Computed values

r2SCAN on HSE06 geometries predicts that a Ca_Hf-N_O pair in monoclinic HfO₂ (No. 14) (charge +1, spin 1, on the O site with 3 Hf at a mean 2.08 Å, about C1 symmetry, nucleus: Hf with 7 O at 2.03 to 2.36 Å, 3.13 Å from the atom with the most spin) (remark: the isotropic part lacks core polarization) has an isotropic component of the ¹⁷⁷Hf hyperfine tensor of 12.9 MHz and a ¹⁷⁷Hf dipolar HFC A_dip (A∥ = A_iso + 2A_dip) of 1.66 MHz.